Calculated properties

amorphous mixed oxide of indium, gallium and zinc in the atomic proportions 4:2:3, Ga atom (bonded to 4 O; 2.98 Å from the defect) at interstitial H (charge -1; as a hydroxyl; nearest metals Ga at 2.4 Å, Zn at 2.6 Å, Zn at 2.8 Å, In at 2.9 Å and Ga at 3.0 Å) | r²SCAN (remark: such values missed their lab check; a learned potential made the glass; metals trap two of the electrons, and in HSE06 such forms are almost never as stable as charge +1) | NQCC C_Q for Ga-71: -9.1 MHz | electric field gradient asymmetry parameter: 0.70
aqueous cleavage of the Si-H bond of Si(SiH3)(CH3)(OH)-H (a cluster model of silicon with carbon) by water, microsolvated by 3 additional waters, in pure water, associative channel | PBE0-D3(BJ)/SMD//B3LYP-D4 (remark: this method missed its lab check) | activation free energy at 25 °C (largest rise from the reactants or any earlier minimum): 108.4 kJ mol⁻¹ | common logarithm of the transition-state theory (TST) rate per bond per second in pure water at 25 °C: -6.2